Calculated properties

r²SCAN predicts that Ba1 Gd1 O2 (space group R-3m) has a computed bandgap energy of 0.00 eV. r²SCAN gives Ru1 Zn5 Zr6 (space group Cmmm) a heat of formation of -0.37 eV atom⁻¹. r²SCAN predicts that Pt3 Ta2 Zn1 (space group P4/mmm) has a Ta 5d partial density of states at the Fermi level per eV per Ta atom of 0.70, a Pt 5d partial density of states at the Fermi level per eV per Pt atom of 0.27 and a Zn 3d partial density of states at the Fermi level per eV per Zn atom of 0.005. r²SCAN+rVV10 shifted to the HSE06 gap gives Gd2 I2 Pb1 (space group P-3m1) a zero-frequency electronic refractive index of 3.60, an electronic part of the relative permittivity (ε_el) of 13.0, a refractive index n (λ = 589 nm) of 2.21, a double refraction at long wavelengths of 0.944, a birefringence at a wavelength of 589 nm of 1.480 and a direct absorption edge (α = 1 μm⁻¹) of 0.79 eV.